First-principles data

## diamond-cubic germanium, F(i)-Va(Ge) pair, total magnetic moment 1 μB for q = 0 and 2 μB for q = -1
HSE06 hybrid DFT results
remark: the spin is unsure; such energies were too low in their lab check
E_em^vert (e⁻ capture, initial q = 0): 0.36 eV
vertical photoionization energy for electron emission from charge state -1: 0.58 eV
vertical emission energy for radiative hole capture at charge state -1: 0.21 eV
Franck-Condon photoionization energy for hole release from charge 0: 0.43 eV

## monoclinic HfO2 in P21/c, As on O's site, on the O site with 3 Hf neighbours at a mean 2.08 Å, net spin 1 μB at charge 0 and 0 μB at charge -1
DD-r²SCAN results
remark: one charge is never the lowest (negative U); such values missed their lab check
E_em^vert (e⁻ capture, initial q = 0): 1.66 eV
vertical photoionization energy for electron emission from charge state -1: 3.58 eV

## w-aluminium nitride, Va(Al) center, total magnetic moment 2 μB for q = +1 and 3 μB for q = 0
r2SCAN meta-GGA results
remark: may be a broken-symmetry spin state; such energies were too low in their lab check
E_em^vert (e⁻ capture, initial q = +1): 4.17 eV
Franck-Condon photoionization energy for hole release from charge +1: 0.74 eV

## wurtzite gallium mononitride in P63mc, W(i) center, total magnetic moment 0 μB for q = +6 and 1 μB for q = +5, metastable configuration at q = +5
DD-r²SCAN results
remark: the same atoms are lower as another defect; an unsure charge correction; such values missed their lab check
E_em^vert (e⁻ capture, initial q = +6): 2.47 eV
Franck-Condon photoionization energy for hole release from charge +6: 1.22 eV

## CuAu-type InGaAs2, Ir(Ga) center, total magnetic moment 0 μB for q = +2 and 1 μB for q = +1
r2SCAN meta-GGA results
remark: one charge would lose its carrier to a band; such energies were too low in their lab check
E_em^vert (e⁻ capture, initial q = +2): 0.21 eV
Franck-Condon photoionization energy for hole release from charge +2: 0.09 eV

## diamond cubic Si in Fd-3m, B on Si's site next to In on Si's site, net spin 0 μB at charge 0 and 1 μB at charge -1
HISS results
remark: the spin is unsure; such values missed their lab check
E_em^vert (e⁻ capture, initial q = 0): 0.74 eV
vertical photoionization energy for electron emission from charge state -1: 1.24 eV
vertical emission energy for radiative hole capture at charge state -1: 0.18 eV
Franck-Condon photoionization energy for hole release from charge 0: 0.68 eV

## low quartz (silicon(IV) oxide), Va(Si) center, total magnetic moment 1 μB for q = -1 and 0 μB for q = -2, metastable configuration at q = -2
HSE06 hybrid DFT results
remark: one charge is never the lowest (negative U); such energies were too low in their lab check
E_em^vert (e⁻ capture, initial q = -1): 2.01 eV
vertical photoionization energy for electron emission from charge state -2: 4.81 eV
vertical emission energy for radiative hole capture at charge state -2: 3.01 eV
Franck-Condon photoionization energy for hole release from charge -1: 5.81 eV

## monoclinic ZrO2 in P21/c, Li on Zr's site, net spin 1 μB at charge 0 and 0 μB at charge -1
HSE06 hybrid DFT results
remark: such energies were too low in their lab check
E_em^vert (e⁻ capture, initial q = 0): 2.09 eV
vertical photoionization energy for electron emission from charge state -1: 5.11 eV

## carbon (C) in Fd-3m, Hg(C) center, total magnetic moment 2 μB for q = 0 and 1 μB for q = -1
DD-r²SCAN results
remark: the spin is unsure; such values missed their lab check
E_em^vert (e⁻ capture, initial q = 0): 2.52 eV
vertical photoionization energy for electron emission from charge state -1: 2.80 eV
vertical emission energy for radiative hole capture at charge state -1: 2.78 eV
Franck-Condon photoionization energy for hole release from charge 0: 3.07 eV

## beta-trisilicon tetranitride, Fe(Si) center, total magnetic moment 5 μB for q = -1 and 4 μB for q = -2
HSE06 hybrid DFT results
remark: such energies were too low in their lab check
E_em^vert (e⁻ capture, initial q = -1): 1.48 eV
vertical photoionization energy for electron emission from charge state -2: 2.69 eV
vertical emission energy for radiative hole capture at charge state -2: 3.08 eV
Franck-Condon photoionization energy for hole release from charge -1: 4.28 eV

## indium gallium zinc oxide (InGaZnO4) in P2/m, S(O) center, cation-ordered structure, O site coordinated by 2 Ga + 2 Zn, average distance 2.03 Å, total magnetic moment 1 μB for q = +1 and 0 μB for q = 0, metastable configuration for q = 0
r2SCAN meta-GGA results
remark: one charge is never the lowest (negative U); such energies were too low in their lab check
E_em^vert (e⁻ capture, initial q = +1): 1.02 eV
Franck-Condon photoionization energy for hole release from charge +1: 0.77 eV

## β-Ga2O3 in C2/m, W on Ga's site, on the Ga site with 6 O neighbours at a mean 2.00 Å, net spin 0 μB at charge +3 and 1 μB at charge +2
HSE06 hybrid DFT results
remark: such energies were too low in their lab check
E_em^vert (e⁻ capture, initial q = +3): 1.12 eV
vertical photoionization energy for electron emission from charge state +2: 3.36 eV